Calculated properties

Q: What does PBEsol on r2SCAN+rVV10 geometries give for a free-standing ZrO2 slab (parent phase: polar orthorhombic Pca21, orientation: (111), cation layers: 3) (polar axis along c, 1×2 supercell, 1 O²⁻ transferred from the negative to the positive surface per 92 Å²) (remark: not checked against measurements)?
A: The surface energy (mean of both faces) is 1.2 J/m², the energy relative to the bulk monoclinic (P21/c) phase is 626.2 meV per cation, the energy of the crystal that it was cut from relative to the bulk monoclinic (P21/c) phase is 52.3 meV per cation, the energy change from the bare film (per pair of charges put on the faces, negative if favorable) is -0.305 eV and the vacuum level at the polarization's positive face minus that at its negative face is 0.11 eV.

Task: estimate the r2SCAN on r2SCAN+rVV10 geometries result for a free-standing (100) film of 6 cation layers cut from antipolar orthorhombic (Pbca) HfO2 (indexed on a 10.0 × 5.2 × 5.0 Å cell, with 2 × (O replaced by NH) on each face per 26 Å² cell) (remark: not checked against measurements).
Answer: surface energy (mean of both faces, relative to the crystal and free NH3 and H2O at 0 K) 3.2 J/m², energy relative to the bulk monoclinic (P21/c) phase and free NH3 and H2O at 0 K 929.2 meV per cation, energy of the crystal that it was cut from relative to the bulk monoclinic (P21/c) phase 44.1 meV per cation and energy change from the bare film (per O replaced by NH, taking up NH3 and giving off H2O, negative if favorable) 0.922 eV

Task: estimate the r2SCAN on r2SCAN+rVV10 geometries result for a free-standing Hf0.5Zr0.5O2 slab (parent phase: polar orthorhombic Pca21, orientation: (111), cation layers: 4) (polar axis [001], Hf planes alternating with Zr planes, adsorbed F⁻ (positive face) and F on O sites (negative face), each at a coverage of 1 per 45 Å²) (remark: not checked against measurements).
Answer: surface energy (mean of both faces, relative to the crystal and free HF and H2O at 0 K) 0.8 J/m², energy relative to the bulk monoclinic (P21/c) phase and free HF and H2O at 0 K 348.0 meV per cation, energy of the crystal that it was cut from relative to the bulk monoclinic (P21/c) phase 54.6 meV per cation, energy change from the bare film (per pair of charges put on the faces, taking up HF and giving off H2O, negative if favorable) -3.148 eV and vacuum level at the polarization's positive face minus that at its negative face 0.38 eV